Simulation summary

Calculations on the Ru(CO)4 + O → Ru(CO)3 + CO2 reaction with all species adsorbed on Ru(0001) with harmonic transition-state theory on r²SCAN+rVV10//rev-vdW-DF2 (remark: the same calculation in rev-vdW-DF2 missed its lab check on barriers; only an estimate, as no saddle converged) yield a log10 of the forward rate constant in s⁻¹ at 200 °C, per site at unit coverages of -6.2, a log10 of the forward rate constant in s⁻¹ at 300 °C, per site at unit coverages of -2.7, a log10 of the forward rate constant in s⁻¹ at 400 °C, per site at unit coverages of -0.2 and a log10 of the site-normalized backward rate constant in s⁻¹ at unit coverages, 300 °C of 6.1.